Computed values

compound; system; method; remark; result
C interstitial defect in the vicinity of the nitrided SiO2/4H-SiC{0001} polar-face interface; 1.2 Å into the amorphous SiO2 from interface 1, the Si face, (0001), of 4H-SiC against nitrided SiO2, bonded to 1 C + 1 H at charge +2, bonded to 1 C + 1 H + 2 Si at charge -2; r2SCAN; "one site in one model; the defect moves or rebonds away from this site; the same calculation in HSE06 missed its lab check"; "effective correlation energy U for defect charge q = 0 2.14 eV; effective correlation energy U for defect charge q = -1 -0.04 eV"
H interstitial near the Al2O3/Al0.25Ga0.75N(0001) interface; a-Al2O3/Al0.25Ga0.75N(000-1) (N face) interface 2, 4.6 Å into the a-Al2O3, 1 O bonded at q = +1, 1 Al bonded at q = -1; HSE06; "one site in one model; its depth differs with its charge; this method missed its lab check"; effective correlation energy U for defect charge q = 0 -3.48 eV
N replacing O near the interface of SiO2 on the polar GaN surfaces; 0.7 Å inside the a-SiO2 layer, measured from interface 1 with the Ga-face (0001) of GaN, site bonded to 2 Ga atoms and 1 Si atoms; HSE06; "one site in one model; this method missed its lab check"; effective correlation energy U for defect charge q = 0 1.14 eV
interstitial O near the interface of Al2O3 on Si(001); 0.6 Å into the Si from interface 2, the lower (001) face of Si against Al2O3, bonded to 2 Si at charge 0, bonded to 2 Al at charge -2; HSE06; "one site in one model; not converged with the cell's size; its depth differs with its charge; this method missed its lab check"; effective correlation energy U for defect charge q = -1 -1.52 eV
interstitial H near the interface of orthorhombic Hf0.5Zr0.5O2(100) on amorphous Al2O3; 0.1 Å into the amorphous Al2O3 from interface 1, bonded to 1 O at charge +1, bonded to 2 Al at charge -1; HISS; "one site in one model; the H stays a proton, with its electrons on the stack's own atoms; its depth differs with its charge; the same calculation in HSE06 missed its lab check"; effective correlation energy U for defect charge q = 0 -2.21 eV
Ga_i near the a-Al2O3/a-InGaZn4O7 interface; interface 1, 0.2 Å into a-Al2O3, charge +3: bonded to 4 O, charge +1: bonded to 3 O + 2 Zn; HISS; "one site in one model; includes a wider rearrangement of the stack; the defect moves or rebonds away from this site; not converged with the cell's size; its depth differs with its charge; the same calculation in HSE06 missed its lab check"; effective correlation energy U for defect charge q = +2 -1.16 eV
Hf_Si defect near the orthorhombic Hf0.5Zr0.5O2(100)/amorphous SiO2 interface; 2.1 Å deep in the a-SiO2 layer measured from interface 2, bonded to 4 O; HISS; "one site in one model; includes a wider rearrangement of the stack; involves a charge at which the stack's own anions bond to each other; not converged with the cell's size; its depth differs with its charge; the same calculation in HSE06 missed its lab check"; "effective correlation energy U for defect charge q = +3 -0.48 eV; effective correlation energy U for defect charge q = +2 0.52 eV; effective correlation energy U for defect charge q = +1 0.04 eV"
oxygen vacancy near the a-La2O3/a-HfO2 interface; 5.4 Å deep in the a-HfO2 layer measured from interface 1, bonded to 3 Hf; HSE06; "one site in one model; not converged with the cell's size; a lower structure may be missing; this method missed its lab check"; effective correlation energy U for defect charge q = +1 -0.58 eV
Ga vacancy near the interface of SiO2 on the polar faces of Al0.25Ga0.75N; d = 5.8 Å from interface 1 on the Al0.25Ga0.75N side, metal-polar Al0.25Ga0.75N (0001) contacting SiO2, 4×N coordination; HISS; "one site in one model; the defect moves or rebonds away from this site; not converged with the cell's size; a broken-symmetry spin state; the same calculation in HSE06 missed its lab check"; effective correlation energy U for defect charge q = +1 -0.29 eV
H_i near the a-Al2O3/a-SiO2 interface; on the a-Al2O3 side, 3.0 Å from interface 1, bonds: 1 O at charge +1, 2 Al at charge -1; r2SCAN; "one site in one model; includes a wider rearrangement of the stack; the H stays a proton, with its electrons on the stack's own atoms; its depth differs with its charge; the same calculation in HSE06 missed its lab check"; effective correlation energy U for defect charge q = 0 -2.20 eV
self-trapped holes (a peroxide at charge +2) in amorphous In-Ga oxide (In:Ga = 1:5); residing within a few Å of an O atom with states at the top of the valence band, original first shell: 2 Ga at 1.85 and 1.90 Å, 1 In at 2.23 Å; HSE06; "a learned potential made the glass; not checked against measurements, and a related check on crystals missed; a single hole may be bound too weakly; one site in one model"; effective correlation energy U -0.60 eV
Ge vacancy near the SiO2/strained Si0.5Ge0.5(001) interface (in-plane lattice parameter of Si); depth in Si0.5Ge0.5 = 9.1 Å relative to interface 2, first-shell neighbours 2×Ge, 2×Si; TASK; "one site in one model; a nearby site is lower; a lower state of another sort isn't counted; not converged with the cell's size; the same calculation in HSE06 missed its lab check"; "effective correlation energy U for defect charge q = -1 0.28 eV; effective correlation energy U for defect charge q = -2 0.80 eV; effective correlation energy U for defect charge q = -3 0.19 eV"